Simulation summary

1. SrAl2PbO6 (R32): mBJ calculated bandgap 0.60 eV
2. Li3PSe4 (Pmn21), -2.4% biaxial strain in the (010) plane, other dimensions held: DFT-PBEsol (remark: doubtful) hole conductivity effective mass (directional harmonic mean) 1.229 mₑ